Simulation summary

Q: What does r2SCAN+D4 give for tetragonal Sr₂CaGaN₃ (P4/mmm) (shear strain of +5.4% between the [110] and [001] directions)?
A: The E_strained − E_unstrained is 5.477 meV per atom and the shearing stress is 1.792 GPa.